Computed values

Formula  Symmetry  Case  Functional  Remark  Result
Ti2NbSi2  P4/mbm  -  mBEEF  -  electronic DOS in a window of about ±0.4 eV centered on the Fermi energy 0.488 states/eV per atom
Ta4Nb4AsP7  Cm  Hf substituting for Ta (site 2 of 4), 1 in 8  hybrid DFT (HSE06)  -  electronic DOS in a window of about ±0.4 eV centered on the Fermi energy 0.182 states/eV per atom
rhombohedral K3Na3Nb8P5O35  R32  Cl(O) (site 6 of 7), 1 out of 35  hybrid DFT (HSE06)  doubtful: the average over energy may be far from the value at the Fermi level itself, and can even change the other way  electronic DOS in a window of about ±0.4 eV centered on the Fermi energy 0.117 states/eV per atom
monoclinic CuBSe2  C2/m  -  DFT (PBEsol)  -  electronic DOS in a window of about ±0.4 eV centered on the Fermi energy 0.220 states/eV per atom
tetragonal ScZr3Pd12  P4/mmm  In(Pd) (site 4 of 5), 1 out of 24  optPBE-vdW  -  electronic DOS in a window of about ±0.4 eV centered on the Fermi energy 0.504 states/eV per atom
rhombohedral KLi6IrO6  R-3m  Ir(Li)^0, supercell of 28 atoms  OFR2  doubtful: the run may have ended in a false, metastable or unconverged electronic or spin state  electronic DOS in a window of about ±0.4 eV centered on the Fermi energy 0.347 states/eV per atom; spin polarisation near the Fermi level -11.37 %; total magnetization of the cell 0.845 μB; maximum spin magnetic moment on a single atom 0.295 μB
monoclinic NbSe4  C2/c  Ta(Nb), 1 out of 6  HISS  doubtful: the cells may differ in a second way, such as a distortion that only some of them made, so their differences needn't come from the stated change  electronic DOS in a window of about ±0.4 eV centered on the Fermi energy 0.121 states/eV per atom
rhombohedral MgFeBi2O6  R3  Li(Mg), 1 out of 4  DFT (PBEsol)  -  electronic DOS in a window of about ±0.4 eV centered on the Fermi energy 0.309 states/eV per atom; spin polarisation near the Fermi level -97.30 %; total magnetization of the cell 9 μB; maximum spin magnetic moment on a single atom 1.713 μB
monoclinic Zr2Cu2Ga3  P21/m  -  HISS  -  electronic DOS in a window of about ±0.4 eV centered on the Fermi energy 0.240 states/eV per atom
monoclinic LaY2Ni4Zn2  C2/m  Gd(La), 1 out of 4  hybrid DFT (HSE06)  -  electronic DOS in a window of about ±0.4 eV centered on the Fermi energy 0.487 states/eV per atom; spin polarisation near the Fermi level 1.54 %; total magnetization of the cell 7.269 μB; maximum spin magnetic moment on a single atom 7.110 μB
Sr2Ir2GaGe  P4mm  -  hybrid DFT (HSE06)  -  electronic DOS in a window of about ±0.4 eV centered on the Fermi energy 0.410 states/eV per atom
orthorhombic Ba2SrY3Ag3In3  Imm2  -  DFT (PBEsol)  -  electronic DOS in a window of about ±0.4 eV centered on the Fermi energy 0.718 states/eV per atom; ΔH_mix relative to SrYAgIn (F-43m) and BaYAgIn (F-43m) 2.722 meV per atom
monoclinic Au4In3SnSb4  Cm  -  hybrid DFT (HSE06)  -  electronic DOS in a window of about ±0.4 eV centered on the Fermi energy 0.328 states/eV per atom
triclinic Na2TiNi2S4  P-1  Co(Ni), 1 out of 6  DFT (r2SCAN)  -  electronic DOS in a window of about ±0.4 eV centered on the Fermi energy 0.382 states/eV per atom; spin polarisation near the Fermi level -55.55 %; total magnetization of the cell 6.573 μB; maximum spin magnetic moment on a single atom 2.190 μB
tetragonal SrRu2GeP  I4mm  Ca(Sr), 11.1% Ca doping  hybrid DFT (HSE06)  -  electronic DOS in a window of about ±0.4 eV centered on the Fermi energy 0.322 states/eV per atom
Pt5PbP  P4/mmm  -  TASK  -  electronic DOS in a window of about ±0.4 eV centered on the Fermi energy 0.334 states/eV per atom
YCo4Ga8  I4/mmm  neutral Ga vacancy (14-fold site), 26-atom cell  DFT-LDA  -  electronic DOS in a window of about ±0.4 eV centered on the Fermi energy 0.706 states/eV per atom
tetragonal Sc2Rh5CuB2  P4/mbm  Li(Cu), 1 out of 4  HSE12s  -  electronic DOS in a window of about ±0.4 eV centered on the Fermi energy 0.332 states/eV per atom
hexagonal MoPt3Ni3  P63/m  -  DFT (r2SCAN)  -  electronic DOS in a window of about ±0.4 eV centered on the Fermi energy 0.929 states/eV per atom
monoclinic Sc8ZnPt15  C2  -  r2SCAN+SOC  -  electronic DOS in a window of about ±0.4 eV centered on the Fermi energy 0.259 states/eV per atom
tetragonal Y2Ni4ZnAs3  P-4m2  V(Ni)^0 (site 2 of 3), supercell of 30 atoms  hybrid DFT (HSE06)  -  electronic DOS in a window of about ±0.4 eV centered on the Fermi energy 0.355 states/eV per atom
tetragonal CaRhAl5  P4/mmm  Cd(Al) (12-fold site), 1 out of 20  hybrid DFT (HSE06)  -  electronic DOS in a window of about ±0.4 eV centered on the Fermi energy 0.313 states/eV per atom
monoclinic Zn3Al2Si3N8  Pm  C(N) (site 7 of 8), 6.25% C doping  DFT (PBEsol)  -  electronic DOS in a window of about ±0.4 eV centered on the Fermi energy 0.093 states/eV per atom
Ir3B2  Fdd2  neutral Ir-on-B antisite, 30-atom cell  MS0  -  electronic DOS in a window of about ±0.4 eV centered on the Fermi energy 0.556 states/eV per atom
tetragonal La2Ir4SbAs3  P-4m2  -  hybrid DFT (HSE06)  -  electronic DOS in a window of about ±0.4 eV centered on the Fermi energy 0.355 states/eV per atom
trigonal Zr4Ta4Se15S  P3m1  -  optB88-vdW  -  electronic DOS in a window of about ±0.4 eV centered on the Fermi energy 0.390 states/eV per atom
monoclinic Hf3TiSe6Te2  P2/m  S(Te), 1 out of 4  r2SCAN+D3(BJ)  doubtful: the cells may differ in a second way, such as a distortion that only some of them made, so their differences needn't come from the stated change  electronic DOS in a window of about ±0.4 eV centered on the Fermi energy 0.209 states/eV per atom
tetragonal YAu2Al4Si  P4/nmm  Au(Si)^0, supercell of 32 atoms  HSE03  -  electronic DOS in a window of about ±0.4 eV centered on the Fermi energy 0.227 states/eV per atom
hexagonal Y5Si3  P63/mcm  Cd(Si), 16.7% Cd doping  DFT-LDA  -  electronic DOS in a window of about ±0.4 eV centered on the Fermi energy 0.844 states/eV per atom
NaCl-type hafnium(IV) carbide  -  F(C), 12.5% F doping  HSE12s  -  electronic DOS in a window of about ±0.4 eV centered on the Fermi energy 0.191 states/eV per atom
trigonal Ta3WCo8  P3m1  Hf(Ta) (next to 12 Co, 1 Ta and 3 W), 1 out of 9  DFT (PBEsol)  -  electronic DOS in a window of about ±0.4 eV centered on the Fermi energy 1.447 states/eV per atom
orthorhombic Au2Ag  Pnma  Ag(Au)^0 (site 2 of 2), supercell of 24 atoms  hybrid DFT (HSE06)  -  electronic DOS in a window of about ±0.4 eV centered on the Fermi energy 0.217 states/eV per atom